Simulation summary

Task: estimate the GGA-PBEsol result for Ca-doped m-ZrO2 (P21/c), 3.12 cat% Ca, with 1.56% compensating O vacancies (clamped to the polar phase's (001) plane at +3% biaxial strain, in its own lowest orientation, one quasi-random Zr31CaO63 cell) (remark: not checked against measurements).
Answer: mean strain-clamped static permittivity, electronic plus ionic 20.8, ε_r,⊥ (static, clamped), long axis and twofold axis in the film's plane 22.7, ⟨ε_∞⟩ 5.20, smallest principal static relative permittivity, strain-clamped 17.8, intermediate principal static dielectric constant (strain-clamped) 21.8 and largest principal static dielectric constant at fixed strain 22.8

Task: estimate the r2SCAN meta-GGA result for monoclinic (P21/c) Hf0.5Zr0.5O2 with Y on 6.25% of the cation sites and compensating vacancies on 1.56% of the O sites (clamped to the polar phase's (001) plane at -3% biaxial strain, in its own lowest orientation, one quasi-random Hf15Zr15Y2O63 cell) (remark: not checked against measurements).
Answer: mean strain-clamped static permittivity, electronic plus ionic 17.5, static permittivity normal to the film at fixed strain, with its long axis along the film's normal and its twofold axis in the film's plane 15.4, ⟨ε_∞⟩ 4.65, smallest principal static relative permittivity, strain-clamped 15.1, intermediate principal static dielectric constant (strain-clamped) 18.2 and largest principal static dielectric constant at fixed strain 19.1

Q: What does r2SCAN meta-GGA give for polar orthorhombic (Pca21) ZrO2 with Ni on 6.25% of the cation sites and compensating vacancies on 3.12% of the O sites (stress-free, one quasi-random Zr30Ni2O62 cell)?
A: The mean strain-clamped static permittivity, electronic plus ionic is 26.9, the static relative permittivity ε_r along the long axis a at constant strain is 21.2, the constant-strain static dielectric constant, b-axis component is 26.8 and the static dielectric tensor component ε_33 at fixed strain, with 3 along the polar axis c is 32.8.

Task: estimate the GGA-PBEsol result for BaZrO3 (perovskite) ((001) film at +1% biaxial strain, space group Fmmm, pseudocubic axes a ≤ b, single domain at 0 K and fixed strain) (remark: not checked against measurements; its symmetry isn't settled).
Answer: avg. static dielectric constant κ 66.5, static dielectric constant perpendicular to the film 50.3, zero-frequency relative permittivity along a 66.3, static permittivity ε_b 82.8 and ε_c(0) 50.3

Q: What does r2SCAN+rVV10 give for charge-compensated Mg-doped tetragonal ZrO2 (P42/nmc) with Mg on 6.25% of cation sites and vacancies on 3.12% of O sites (stress-free, one quasi-random Zr30Mg2O62 cell) (remark: this method missed its lab check)?
A: The mean strain-clamped static permittivity, electronic plus ionic is 40.2, the smallest principal static relative permittivity, strain-clamped is 20.7, the intermediate principal static dielectric constant (strain-clamped) is 49.3 and the largest principal static dielectric constant at fixed strain is 50.7.

Task: estimate the HSE06 hybrid DFT result for Lu-doped m-Hf0.5Zr0.5O2 (P21/c), 6.25 cat% Lu, with 1.56% compensating O vacancies (stress-free, one quasi-random Hf15Zr15Lu2O63 cell).
Answer: mean strain-clamped static permittivity, electronic plus ionic 17.9, smallest principal static relative permittivity, strain-clamped 15.3, intermediate principal static dielectric constant (strain-clamped) 18.6 and largest principal static dielectric constant at fixed strain 19.8

Task: estimate the r2SCAN meta-GGA result for tetragonal (P42/nmc) HfO2 with Gd on 6.25% of the cation sites and compensating vacancies on 1.56% of the O sites (clamped to the polar phase's (001) plane at -2% biaxial strain, in its own lowest orientation, one quasi-random Hf30Gd2O63 cell) (remark: the same calculation in r2SCAN+rVV10 missed its lab check; functionals disagree widely).
Answer: mean strain-clamped static permittivity, electronic plus ionic 57.5, static κ normal to the film at fixed strain, in-plane fourfold axis 66.1, smallest principal static relative permittivity, strain-clamped 20.7, intermediate principal static dielectric constant (strain-clamped) 43.0 and largest principal static dielectric constant at fixed strain 108.9

Q: What does r2SCAN+rVV10 give for charge-compensated Mg-doped tetragonal HfO2 (P42/nmc) with Mg on 3.12% of cation sites and vacancies on 1.56% of O sites (clamped to the polar phase's (111) plane at -1% biaxial strain, in its own lowest orientation, one quasi-random Hf31MgO63 cell) (remark: this method missed its lab check; the tetragonal cell is distorted, and is tetragonal only on average)?
A: The mean strain-clamped static permittivity, electronic plus ionic is 32.6, the out-of-plane static permittivity at fixed strain, fourfold axis about 55° from the film normal is 29.5, the smallest principal static relative permittivity, strain-clamped is 19.6, the intermediate principal static dielectric constant (strain-clamped) is 34.4 and the largest principal static dielectric constant at fixed strain is 43.7.

Q: What does r2SCAN+rVV10 give for Sr-doped m-Hf0.25Zr0.75O2 (P21/c), 3.12 cat% Sr, with 1.56% compensating O vacancies (stress-free, one quasi-random Zr24Hf7SrO63 cell)?
A: The mean strain-clamped static permittivity, electronic plus ionic is 19.3, the smallest principal static relative permittivity, strain-clamped is 15.9, the intermediate principal static dielectric constant (strain-clamped) is 20.3 and the largest principal static dielectric constant at fixed strain is 21.6.

Q: What does HSE06 hybrid DFT give for monoclinic (P21/c) HfO2 with Ti on 3.12% of the cation sites (stress-free, one quasi-random Hf31TiO64 cell)?
A: The mean strain-clamped static permittivity, electronic plus ionic is 17.7, the smallest principal static relative permittivity, strain-clamped is 14.7, the intermediate principal static dielectric constant (strain-clamped) is 18.1 and the largest principal static dielectric constant at fixed strain is 20.3.

Q: What does r2SCAN meta-GGA give for tetragonal (P42/nmc) ZrO2 with Be on 3.12% of the cation sites and compensating vacancies on 1.56% of the O sites (clamped to the polar phase's (111) plane at -2% biaxial strain, in its own lowest orientation, one quasi-random Zr31BeO63 cell) (remark: the same calculation in r2SCAN+rVV10 missed its lab check; the tetragonal cell is distorted, and is tetragonal only on average; linear only in small fields)?
A: The mean strain-clamped static permittivity, electronic plus ionic is 44.5, the out-of-plane static permittivity at fixed strain, fourfold axis about 55° from the film normal is 55.6, the smallest principal static relative permittivity, strain-clamped is 19.8, the intermediate principal static dielectric constant (strain-clamped) is 41.1 and the largest principal static dielectric constant at fixed strain is 72.4.

Task: estimate the DFT-LDA result for tetragonal Hf0.5Zr0.5O2 in P42/nmc with Gd at 12.5% and Ce at 6.25% of the cation sites and O vacancies at 3.12% of the O sites for charge neutrality (stress-free, one quasi-random Hf13Zr13Gd4Ce2O62 cell) (remark: the same calculation in r2SCAN+rVV10 missed its lab check; the tetragonal cell is distorted, and is tetragonal only on average; nearer to cubic than to tetragonal).
Answer: mean strain-clamped static permittivity, electronic plus ionic 27.1, smallest principal static relative permittivity, strain-clamped 25.4, intermediate principal static dielectric constant (strain-clamped) 27.2 and largest principal static dielectric constant at fixed strain 28.7

Task: estimate the r2SCAN meta-GGA result for Ba-doped m-HfO2 (P21/c), 3.12 cat% Ba, with 1.56% compensating O vacancies (clamped to the polar phase's (111) plane at -2% biaxial strain, in its own lowest orientation, one quasi-random Hf31BaO63 cell) (remark: not checked against measurements; the monoclinic phase is strongly distorted).
Answer: mean strain-clamped static permittivity, electronic plus ionic 23.8, static relative permittivity perpendicular to the film, strain fixed, long axis ~55° and twofold axis ~55° from the normal, normal in its acute angle 27.6, ⟨ε_∞⟩ 4.53, smallest principal static relative permittivity, strain-clamped 18.0, intermediate principal static dielectric constant (strain-clamped) 24.2 and largest principal static dielectric constant at fixed strain 29.2

Task: estimate the DFT-LDA result for LaAlO3 (perovskite) ((001) film at 0% biaxial strain, space group P-1, pseudocubic axes a ≤ b, single domain at 0 K and fixed strain) (remark: not checked against measurements; its symmetry isn't settled).
Answer: avg. static dielectric constant κ 25.5, static dielectric constant perpendicular to the film 25.5, zero-frequency relative permittivity along a 25.5, static permittivity ε_b 25.5 and ε_c(0) 25.5

Task: estimate the GGA-PBEsol result for polar orthorhombic (Pca21) HfO2 with Sc on 6.25% of the cation sites and compensating vacancies on 1.56% of the O sites ((001) film at 0% biaxial strain, one quasi-random Hf30Sc2O63 cell) (remark: not checked against measurements).
Answer: mean strain-clamped static permittivity, electronic plus ionic 22.1, κ along the surface normal of the film (static, fixed strain) 22.7, ⟨ε_∞⟩ 5.10, static relative permittivity ε_r along the long axis a at constant strain 19.7, constant-strain static dielectric constant, b-axis component 23.9 and static dielectric tensor component ε_33 at fixed strain, with 3 along the polar axis c 22.7

Task: estimate the DFT-LDA result for charge-compensated Mg-doped tetragonal HfO2 (P42/nmc) with Mg on 3.12% of cation sites and vacancies on 1.56% of O sites (stress-free, one quasi-random Hf31MgO63 cell) (remark: the same calculation in r2SCAN+rVV10 missed its lab check; the cell is held, and may deform if free; linear only in small fields).
Answer: mean strain-clamped static permittivity, electronic plus ionic 58.6, smallest principal static relative permittivity, strain-clamped 19.1, intermediate principal static dielectric constant (strain-clamped) 78.2 and largest principal static dielectric constant at fixed strain 78.4

Task: estimate the r2SCAN+rVV10 with PBEsol's Born charges and ε∞ result for perovskite (CaTiO3)_8 containing 4 substitutional Zr at Ti positions (one quasi-random cell, stress-free, space group P1, pseudocubic axes a ≤ b ≤ c, single domain at 0 K and fixed strain) (remark: this method missed its lab check; the cell is polar, so this may be a frozen ferroelectric's response; r2SCAN+rVV10 overestimates undoped CaTiO3's permittivity).
Answer: avg. static dielectric constant κ 52.3, zero-frequency relative permittivity along a 66.8, static permittivity ε_b 46.7 and ε_c(0) 43.4

Task: estimate the r2SCAN+rVV10 with PBEsol's Born charges and ε∞ result for rutile-phase TiO2 with 1 substitutional Zr on the Ti sublattice per 8-formula-unit supercell ((001) film at +2% biaxial strain, space group C2, the ideal rutile cell's axes a ≤ b, single domain at 0 K and fixed strain) (remark: this method missed its lab check; functionals disagree on how polar it is; the cell is polar, so this may be a frozen ferroelectric's response; undoped rutile TiO2 comes out much too soft).
Answer: avg. static dielectric constant κ 346, static dielectric constant perpendicular to the film 184, zero-frequency relative permittivity along a 426, static permittivity ε_b 426 and ε_c(0) 184

Task: estimate the r2SCAN+rVV10 result for tetragonal ZrO2:Gd,Nb (P42/nmc, 6.25% Gd and 6.25% Nb relative to all cations) (stress-free, one quasi-random Zr28Gd2Nb2O64 cell) (remark: this method missed its lab check).
Answer: mean strain-clamped static permittivity, electronic plus ionic 43.9, smallest principal static relative permittivity, strain-clamped 20.7, intermediate principal static dielectric constant (strain-clamped) 51.6 and largest principal static dielectric constant at fixed strain 59.5

Task: estimate the r2SCAN meta-GGA result for Hf0.5Zr0.5O2, tetragonal, S.G. P42/nmc, 6.25% of cation sites occupied by Sn (clamped to the polar phase's (111) plane at 0% biaxial strain, in its own lowest orientation, one quasi-random Hf15Zr15Sn2O64 cell) (remark: the same calculation in r2SCAN+rVV10 missed its lab check).
Answer: mean strain-clamped static permittivity, electronic plus ionic 59.0, out-of-plane static permittivity at fixed strain, fourfold axis about 55° from the film normal 61.5, smallest principal static relative permittivity, strain-clamped 17.8, intermediate principal static dielectric constant (strain-clamped) 76.9 and largest principal static dielectric constant at fixed strain 82.4

Task: estimate the GGA-PBEsol result for TiO2:P,N (rutile, 2 P_Ti + 2 N_O in 8 f.u.) (lowest arrangement found, stress-free, space group C2, the ideal rutile cell's axes a ≤ b, single domain at 0 K and fixed strain) (remark: the same calculation in r2SCAN+rVV10 missed its lab check; the rutile cell is partly reconstructed; undoped rutile TiO2 comes out much too soft).
Answer: avg. static dielectric constant κ 27.6, zero-frequency relative permittivity along a 17.8, static permittivity ε_b 17.8 and ε_c(0) 47.2

Task: estimate the DFT-LDA result for Hf0.5Zr0.5O2:La,Ta (3.12 and 3.12 cat%, respectively) in the monoclinic P21/c phase (stress-free, one quasi-random Hf15Zr15LaTaO64 cell).
Answer: mean strain-clamped static permittivity, electronic plus ionic 19.1, smallest principal static relative permittivity, strain-clamped 15.5, intermediate principal static dielectric constant (strain-clamped) 19.9 and largest principal static dielectric constant at fixed strain 21.9

Q: What does r2SCAN+rVV10 give for P21/c HfO2 with 12.5% Si on the cation sublattice in a layered arrangement that sequentially fills neighboring cation planes normal to the polar-phase a axis (stress-free, Hf28Si4O64 cell)?
A: The mean strain-clamped static permittivity, electronic plus ionic is 17.4, the smallest principal static relative permittivity, strain-clamped is 14.2, the intermediate principal static dielectric constant (strain-clamped) is 18.5 and the largest principal static dielectric constant at fixed strain is 19.7.

Q: What does r2SCAN+rVV10 give for HfO2:Te (3.12 cat%) in the monoclinic P21/c phase (stress-free, one quasi-random Hf31TeO64 cell)?
A: The mean strain-clamped static permittivity, electronic plus ionic is 17.9, the smallest principal static relative permittivity, strain-clamped is 14.9, the intermediate principal static dielectric constant (strain-clamped) is 18.9 and the largest principal static dielectric constant at fixed strain is 20.0.

Task: estimate the GGA-PBEsol result for HfO2:Y,Ta (12.5 and 12.5 cat%, respectively) in the monoclinic P21/c phase (stress-free, one quasi-random Hf24Y4Ta4O64 cell).
Answer: mean strain-clamped static permittivity, electronic plus ionic 19.3, smallest principal static relative permittivity, strain-clamped 15.6, intermediate principal static dielectric constant (strain-clamped) 20.0 and largest principal static dielectric constant at fixed strain 22.2

Q: What does r2SCAN meta-GGA give for cerium-doped Hf0.5Zr0.5O2 in the polar Pca2_1 phase, Ce on 12.5% of cation sites ((111) film at +2% biaxial strain, one quasi-random Hf14Zr14Ce4O64 cell) (remark: not checked against measurements)?
A: The mean strain-clamped static permittivity, electronic plus ionic is 29.4, the κ along the surface normal of the film (static, fixed strain) is 27.7, the ⟨ε_∞⟩ is 5.13, the static relative permittivity ε_r along the long axis a at constant strain is 23.8, the constant-strain static dielectric constant, b-axis component is 31.5 and the static dielectric tensor component ε_33 at fixed strain, with 3 along the polar axis c is 33.0.

Task: estimate the GGA-PBEsol result for the rutile polymorph of TiO2 ((101) film clamped to the lattice of MoO2, space group P1, the ideal rutile cell's axes, single domain at 0 K and fixed strain) (remark: the same calculation in r2SCAN+rVV10 missed its lab check; undoped rutile TiO2 comes out much too soft).
Answer: avg. static dielectric constant κ 130, static dielectric constant perpendicular to the film 134, zero-frequency relative permittivity along a 88.9, static permittivity ε_b 101 and ε_c(0) 201

Task: estimate the r2SCAN meta-GGA result for tetragonal HfO2 (P42/nmc) (clamped to the polar phase's (001) plane at -3% biaxial strain, in its own lowest orientation) (remark: the same calculation in r2SCAN+rVV10 missed its lab check).
Answer: mean strain-clamped static permittivity, electronic plus ionic 65.7, out-of-plane static dielectric constant at fixed strain, with the fourfold axis along the film normal 16.2, smallest principal static relative permittivity, strain-clamped 16.2, intermediate principal static dielectric constant (strain-clamped) 75.4 and largest principal static dielectric constant at fixed strain 105.4

Task: estimate the GGA-PBEsol result for tetragonal ZrO2:Y,Nb (P42/nmc, 12.5% Y and 12.5% Nb relative to all cations) (stress-free, one quasi-random Zr24Y4Nb4O64 cell) (remark: the same calculation in r2SCAN+rVV10 missed its lab check).
Answer: mean strain-clamped static permittivity, electronic plus ionic 38.3, smallest principal static relative permittivity, strain-clamped 24.8, intermediate principal static dielectric constant (strain-clamped) 43.1 and largest principal static dielectric constant at fixed strain 46.9

Task: estimate the DFT-LDA result for the 8-formula-unit CaTiO3 perovskite supercell with 1 La substituted for Ca and 1 N for O (lowest arrangement found, stress-free, space group P1, pseudocubic axes a ≤ b ≤ c, single domain at 0 K and fixed strain) (remark: the same calculation in r2SCAN+rVV10 missed its lab check; functionals disagree on how polar it is; the cell is polar, so this may be a frozen ferroelectric's response; r2SCAN+rVV10 overestimates undoped CaTiO3's permittivity).
Answer: avg. static dielectric constant κ 170, zero-frequency relative permittivity along a 119, static permittivity ε_b 171 and ε_c(0) 221

Task: estimate the GGA-PBEsol result for polar orthorhombic (Pca21) HfO2 with In on 6.25% of the cation sites and compensating vacancies on 1.56% of the O sites ((001) film at +2% biaxial strain, one quasi-random Hf30In2O63 cell) (remark: not checked against measurements).
Answer: mean strain-clamped static permittivity, electronic plus ionic 24.4, κ along the surface normal of the film (static, fixed strain) 24.6, ⟨ε_∞⟩ 5.10, static relative permittivity ε_r along the long axis a at constant strain 20.9, constant-strain static dielectric constant, b-axis component 27.6 and static dielectric tensor component ε_33 at fixed strain, with 3 along the polar axis c 24.6

Q: What does r2SCAN meta-GGA give for tetragonal (P42/nmc) Hf0.5Zr0.5O2 with Al on 6.25% of the cation sites and compensating vacancies on 1.56% of the O sites (clamped to the polar phase's (001) plane at -3% biaxial strain, in its own lowest orientation, one quasi-random Hf15Zr15Al2O63 cell) (remark: the same calculation in r2SCAN+rVV10 missed its lab check; the tetragonal cell is distorted, and is tetragonal only on average)?
A: The mean strain-clamped static permittivity, electronic plus ionic is 27.9, the out-of-plane static dielectric constant at fixed strain, with the fourfold axis along the film normal is 18.2, the smallest principal static relative permittivity, strain-clamped is 18.2, the intermediate principal static dielectric constant (strain-clamped) is 29.2 and the largest principal static dielectric constant at fixed strain is 36.3.